- cesium silver manganese chloride (Cs3Ag2MnCl8) in P-3m1: r2SCAN+U+rVV10 saturation magnetisation μ_0M_s 0.11 T, P(E_F) 100 %